First-principles data

1. In8P3As5 (space group Amm2, #38), Amm2 configuration, 54% heteroatomic pairs: GFN1-xTB (tight binding) E_rel (reference: Amm2 ordering, 42% unlike pairs) -3.357 meV/atom